DFT results

* molybdenum phosphide (P6₃/mmc, #194), B4-type starting model: PET-OMat-S (machine-learned potential) energy relative to the WC-type phase 583.8 meV/atom
* tungsten phosphide (P6₃mc, #186): WC (remark: doubtful: it includes the strain energy of another functional's geometry) energy relative to the WC-type phase 550.4 meV/atom
* delta-molybdenum mononitride (P6₃mc, #186): PET-OMat-S (machine-learned potential) energy relative to the WC-type phase -91.67 meV/atom
* zinc-blende VN (F-43m): PET-OMat-S (machine-learned potential) (remark: not the ground state) energy relative to the WC-type phase 344.1 meV/atom
* rock-salt tungsten mononitride: revPBE (remark: doubtful: it includes the strain energy of another functional's geometry) energy relative to the WC-type phase 405.6 meV/atom
* cubic tungsten carbide: PET-OMAD-S (machine-learned potential) energy relative to the WC-type phase 456.8 meV/atom